Calculated properties

Within GFN1-xTB (tight binding), Si5C3Ge2 in I-4m2 is found to have a lowest optical phonon at the zone centre (negative if imaginary) of 81.87 cm⁻¹.